Task: estimate the r2SCAN meta-GGA result for Fe2CoAlC (P4/mmm) (at 6 GPa) (remark: doubtful).
Answer: orbital contribution to the magnetic moment of the most magnetic element 0.030 μB

Q: What does rVV10 give for FeNi2Ga (P4/mmm) (at 5 GPa)?
A: The orbital contribution to the magnetic moment of the most magnetic element is 0.084 μB.

Task: estimate the DFT (PBEsol) result for CoFeMnNi (I-4m2, #119) (under an applied pressure of 3 GPa).
Answer: orbital contribution to the magnetic moment of the most magnetic element 0.043 μB

Task: estimate the DFT (PBEsol) result for TiOsFeAl (F-43m) (+3.6% biaxial strain in the (001) plane).
Answer: orbital contribution to the magnetic moment of the most magnetic element 0.076 μB, E_strained − E_unstrained 34.43 meV per atom and average in-plane normal stress (+ tensile, − compressive) 11.67 GPa